Task: estimate the PBE result for ordered Hf0.25Ti0.75Si (Pm, no. 6) ((001) plane strained biaxially by -1.2%).
Answer: cell parameter a 5.017 Å, lattice parameter b 3.636 Å, unit cell dimension c 6.714 Å, density ρ 5.890 g cm⁻³, mean distance to the closest neighbouring atom 2.494 Å and shortest Si–X distance (X in the first shell) 2.392 Å

Task: estimate the PBE+D3(BJ) result for VW2MoS8 (P3m1, no. 156) (at p = 2 GPa).
Answer: cell parameter a 3.131 Å, unit cell dimension c 23.39 Å, density ρ 6.445 g cm⁻³, mean distance to the closest neighbouring atom 2.381 Å, shortest S–X distance (X in the first shell) 2.333 Å and maximum first-shell S–neighbour separation r_max 2.400 Å